crystal	space group	case	functional	electronic density of states near the Fermi level (within about 0.4 eV) [states/eV per atom]
Y6P2As3Sb	C2/m	-	r2SCAN-L	0.104
Y$_6$In$_2$O	Fm$\bar{3}$m	neutral Y vacancy, 36-atom cell	PBEsol	0.842
orthorhombic SrCuO$_2$	-	Si-on-Cu substitution, 1 in 8	r²SCAN	0.174
La$_2$H$_5$	I4$_1$/amd	-	HISS	0.124
BaPd$_2$P	I4$_1$/amd	neutral C interstitial, 32-atom cell	PBEsol	0.335
TiSn$_3$S$_6$Te$_2$	P3m1	-	r²SCAN	0.256
Cu3Au-type PtCu$_3$	-	Be-on-Cu substitution, 1 in 24	HSE06	0.219
Zr$_6$NiGa$_2$	P$\bar{6}$2m	neutral Ga self-interstitial, 27-atom cell	HSE06	0.678